DFT results

revTPSS gives a wurtzite MgSe(11-20) slab (P63mc) (t_film = 10.6 Å) an ionization potential of 6.29 eV.